Calculations on AlCsAsH (P3m1) (+2.4% biaxial strain parallel to (0001), zero out-of-plane strain) with DFT (LDA) yield a harmonic average of the effective mass of holes over crystal directions of 1.444 m_e, an E(ε) − E(0) of 8.284 meV per atom and an average in-plane stress (tensile positive) of 2.438 GPa.
With LDA+U, we obtain for VMgO3 (Cmcm) (-3% biaxial strain parallel to (010), zero out-of-plane strain) a harmonic average of the effective mass of holes over crystal directions of 6.820 m_e and a maximum spin magnetic moment on a single atom of 1.033 Bohr magnetons.
Calculations on fcc Ar (Fm-3m) (at 3 GPa) with vdW-DF3-opt2 (remark: doubtful) yield a harmonic average of the effective mass of holes over crystal directions of 1.592 m_e.
Calculations on BiCaSe2Br (C2/m) with DFT (r2SCAN) yield a harmonic average of the effective mass of holes over crystal directions of 1.777 m_e.
Calculations on Zr3TiO8 (P-43m) (-2.4% biaxial strain in the (001) plane) with DFT (PBEsol) (remark: doubtful: two programs disagree under PBEsol) yield a harmonic average of the effective mass of holes over crystal directions of 2.521 m_e.
With r2SCAN-L, we obtain for YNa2SbTe4 (P2/m) a harmonic average of the effective mass of holes over crystal directions of 0.351 m_e.
Calculations on SnCdMg4S6 (P2/m) with DFT (PBEsol) yield a harmonic average of the effective mass of holes over crystal directions of 0.529 m_e, an isotropic shear modulus μ (Hill approximation) of 42.94 GPa, an isotropic Young's modulus in the Voigt–Reuss–Hill (VRH) scheme of 108.1 GPa, a polycrystalline Poisson's ratio ν (Hill average) of 0.259 and a longitudinal acoustic velocity (polycrystalline average) of 5.887 km s⁻¹.
With revTPSS, we obtain for Cu2K4AsSb (Amm2) a harmonic average of the effective mass of holes over crystal directions of 1.490 m_e.